{"formula": "cubic Pd3Np (100) surface", "sg": "Pm-3m, cubic", "case": "NpPd-terminated, with 2 Pd beneath and, on the other side, terminated by 2 Pd, with NpPd beneath", "xc": "r2SCAN meta-GGA", "surface energy γ̄ (mean of top and bottom surfaces) [J/m^2]": 1.64, "mean tensile surface stress τ (in-plane average) [N/m]": 0.8}
{"formula": "triclinic Fe2Rb4S5 (01-1) surface", "sg": "P-1, triclinic", "case": "Rb-terminated, with 2 Rb beneath", "xc": "r2SCAN+rVV10", "atom-projected moment m of the Fe atoms closest to the surface [Bohr magnetons]": 3.39}
{"formula": "monoclinic ScAuBaTe3 (001) surface", "sg": "P2_1/m, monoclinic", "case": "Te-terminated, with Te and Sc beneath", "xc": "r2SCAN+rVV10", "Te surface-atom displacement along the outward normal, referenced to the slab center [Å]": 0.07}
{"formula": "tetragonal BiAu2Er5 (101) surface", "sg": "I4/mcm, tetragonal", "case": "terminated by a half layer of Er, with Er and Au beneath", "xc": "r2SCAN meta-GGA", "work function φ [eV]": 2.95}
{"formula": "tetragonal Cd4TeSe2S (001) surface", "sg": "I-42m, tetragonal", "case": "terminated by a half layer of Cd, with TeS beneath, from the bulk band edges", "xc": "HSE06 hybrid DFT", "electron affinity χ [eV]": 4.24}
{"formula": "ZrAg2", "sg": "I4/mmm", "case": "(101) surface, ending in half a plane of Zr over Ag", "xc": "r2SCAN meta-GGA", "specific surface energy [J/m^2]": 1.69}
{"formula": "HgxTi1−xSe (x = 0.933)", "sg": "F-43m, cubic", "case": "substitutionally disordered alloy", "xc": "r2SCAN+rVV10", "⟨dNN(Hg–Se)⟩ [Å]": 2.67, "⟨dNN(Ti–Se)⟩ [Å]": 2.52}
{"formula": "monoclinic ordered Hf0.5Zr0.5O2", "sg": "Pc, monoclinic", "case": "complex of an Y atom occupying a Zr lattice site and a La atom occupying a Hf lattice site, alloy in an ordered configuration", "xc": "HSE06 hybrid DFT", "E(0/−2) - E_VBM [eV]": 1.07, "E_CBM - E(0/−2) [eV]": 4.52}